DFT results

PdK$_2$Sb$_2$ (Cmcm, no. 63) by r²SCAN -> volume 31.4 Å³/atom